Within transition-state theory on r2SCAN+rVV10 (no better than guessing on published processes), the initial uptake of (cyclopentadienyl)trimethoxohafnium after the inhibitor bis(dimethylamino)dimethylsilane (100 Pa; a layer with a one-molecule gap in each cell wherever it stays) on clean Ru(0001) vs. amorphous HfO2 with 6.7 OH/nm² (at 10 Pa precursor) (remark: this method missed its lab check on sticking probabilities; first steps on ideal surfaces, not a film's selectivity; one patch of a glass that a learned potential made; this approach missed its lab check on selectivity; uptake on HfO2 may be too high; uptake on Ru(0001) may be too high) is found to have a log10 of the uptake rate ratio of Ru(0001) to HfO2 at 150 °C of 0.0, a log10 of the uptake rate ratio of Ru(0001) to HfO2 at 250 °C of 0.0 and a log10 of the uptake rate ratio of Ru(0001) to HfO2 at 350 °C of -0.3.